Calculated properties

HfTaNb2N4 (P3m1) was studied in AM05, where its density of states within about 0.2 eV of the Fermi energy equals 0.183 states/eV per atom.
C<sub>3</sub>Ge<sub>2</sub> (R3m) (at 6 GPa) was studied in r²SCAN+rVV10, where its density of states within about 0.2 eV of the Fermi energy equals 0.149 states/eV per atom.
Within DFT (PBE), CuZr (Cmcm) is found to have a density of states within about 0.2 eV of the Fermi energy of 1.010 states/eV per atom, an avg. Fermi velocity v<sub>F</sub> of 2.271 10⁵ m/s and a total energy with respect to the CsCl structure type of -20.25 meV per atom.
Within TPSS, Al<sub>3</sub>Pt<sub>2</sub> (P-3m1) (on the lattice of Pt2Ga3) is found to have a density of states within about 0.2 eV of the Fermi energy of 0.184 states/eV per atom.